DFT results

Task: estimate the DFT-HSE06 result for interstitial H in the near-interface region of the Al₂O₃/In-terminated InP(001) system (1.7 Å into the InP from interface 2, the lower cation-terminated (001) face of InP against Al2O3, bonded to 1 P at charge +1, bonded to 1 P at charge -1) (remark: one site in one model; one charge is only metastable; this method missed its lab check).
Answer: transition level above valence band of InP (+1/0) 1.52 eV, transition level below conduction band of InP (+1/0) -0.20 eV, transition level above valence band of amorphous Al2O3 (+1/0) 2.81 eV and transition level below conduction band of amorphous Al2O3 (+1/0) 2.62 eV